First-principles data

We ran r²SCAN on r²SCAN+rVV10 geometries on an S atom (in a molecule with no bond to the surface; bonded to H and C) of intact adsorbed PhSH on Ru(0001) slab with H adatoms in threefold fcc sites at full monolayer coverage (at a coverage of 0.99/nm²) and found that its ground-state Bader charge of S is 0.12 e.